Computed values

Within DFT-HSE06, Ti2RuCoSi2 (010) (Pmn21, #31) (12.2 Å thick film) is found to have a WF of 4.9 eV.
Within DFT-r2SCAN, a neutral Se vacancy in a sheet of Nb3Se2 (45-atom cell, Nb-rich) is found to have a formation energy E_f of 0.9 eV.
NiAu2CuSn2 (010) (Immm, #71) (8.3 Å thick film) was studied in DFT-r2SCAN, where its surface energy per unit area equals 0.9 J m⁻².
Within DFT-PBEsol, the (110) surface of Ru4Ir4Co (I4/mmm) (11.3 Å film) is found to have a mean nearest-neighbour distance of 2.575 angstrom, a vertical distance between the film's topmost and bottommost nuclei of 9.290 angstrom and a minimum interatomic distance of 2.554 angstrom.